Crystal, Symmetry, Method, Remark, Mixing energy relative to KLaC2O6 and KLaSi2O6 in the Pmn21 structure [meV atom⁻¹]
K2La2SiC3O12, Pm, GGA-PBEsol, doubtful: the cell and its end members may not have kept one structure, 44.54